{"formula": "Cs2RbH3 (cesium rubidium hydride)", "sg": "No. 164", "xc": "DFT-r2SCAN", "cell volume per atom [Å^3/atom]": 30.6}